Computed values

PET-OMat-S (machine-learned potential) predicts that a (110) slab of MoRh [P4/mmm] (thickness t = 11.5 Å) has a surface energy per unit area of 2.71 J/m2.